rhombohedral BaPtGa2(11-20) slab (No. 166), d_slab = 8.6 Å by HSE06 (remark: doubtful: it includes the strain energy of another functional's geometry) → specific surface energy 0.8 J m-2
tetragonal KAuC2(110) slab (No. 123), d_slab = 14.9 Å by BEEF-vdW → specific surface energy 0.2 J m-2
AgGa2AsSe2 (I-4m2), (100) surface, 10.0 Å film by BLYP (remark: doubtful: it includes the strain energy of another functional's geometry) → specific surface energy 0.3 J m-2
tetragonal NbRh2Al(110) slab (No. 123), d_slab = 6.1 Å by r²SCAN → specific surface energy 2.4 J m-2
Cu2In2Sb (C2/m), (100) surface, 8.6 Å film by optB86b-vdW (remark: doubtful: it includes the strain energy of another functional's geometry) → specific surface energy 0.6 J m-2
monoclinic Rb2ZnAsH(010) slab (No. 11), d_slab = 8.4 Å by r²SCAN → specific surface energy 0.4 J m-2
rhombohedral Hf2S3(11-20) slab (No. 148), d_slab = 6.1 Å by HISS (remark: doubtful: it includes the strain energy of another functional's geometry) → specific surface energy 0.9 J m-2
stannite Cu2HgGeS4 (I-42m), (100) surface, 8.2 Å film by PBEsol → specific surface energy 0.7 J m-2
Hf3ZrCo2 (Pmc21), (110) surface, 11.4 Å film by HISS (remark: doubtful: it includes the strain energy of another functional's geometry) → specific surface energy 2.4 J m-2
rhombohedral LaPdAg2In4(10-10) slab (No. 166), d_slab = 6.7 Å by r²SCAN → specific surface energy 0.9 J m-2
tetragonal SrRuRhP2(100) slab (No. 119), d_slab = 7.9 Å by HSE06 (remark: doubtful: it includes the strain energy of another functional's geometry) → specific surface energy 1.4 J m-2
orthorhombic TiV2Si6(001) slab (No. 21), d_slab = 6.4 Å by PBEsol → specific surface energy 2.4 J m-2
rhombohedral HgInPSe(11-20) slab (No. 160), d_slab = 8.4 Å by r2SCAN+SOC (remark: doubtful: it includes the strain energy of another functional's geometry) → specific surface energy 0.4 J m-2
monoclinic V9Ir(100) slab (No. 12), d_slab = 18.0 Å by PBEsol → specific surface energy 3.5 J m-2
AgAlO2 (I-42d), (110) surface, 10.5 Å film by HSE06 → specific surface energy 1.4 J m-2
tetragonal WPd2Ag(110) slab (No. 123), d_slab = 5.9 Å by SevenNet-l3i5 (machine-learned potential) → specific surface energy 1.2 J m-2
hexagonal ScNb2B6(10-10) slab (No. 191), d_slab = 18.6 Å by LDA (remark: doubtful: it includes the strain energy of another functional's geometry) → specific surface energy 4.1 J m-2
tetragonal BaPdSi3(100) slab (No. 107), d_slab = 4.4 Å by LDA (remark: doubtful: it includes the strain energy of another functional's geometry) → specific surface energy 1.0 J m-2
monoclinic MgIrP(010) slab (No. 14), d_slab = 7.7 Å by PET-MAD-S 1.6 (machine-learned potential) → specific surface energy 1.5 J m-2
tetragonal KAuTe2(100) slab (No. 127), d_slab = 8.0 Å by PBEsol → specific surface energy 0.1 J m-2
trigonal RbK5As2(11-20) slab (No. 156), d_slab = 11.5 Å by LDA (remark: doubtful: it includes the strain energy of another functional's geometry) → specific surface energy 0.3 J m-2
tetragonal Zr2AuAg(110) slab (No. 99), d_slab = 7.4 Å by PET-OMAD-S (machine-learned potential) → specific surface energy 1.6 J m-2
Cu3Ge (I4/mmm), (100) surface, 7.3 Å film by r2SCAN+SOC (remark: doubtful: it includes the strain energy of another functional's geometry) → specific surface energy 1.3 J m-2
tetragonal Rb2PdBr4Cl2(101) slab (No. 139), d_slab = 17.6 Å by PBEsol → specific surface energy 0.1 J m-2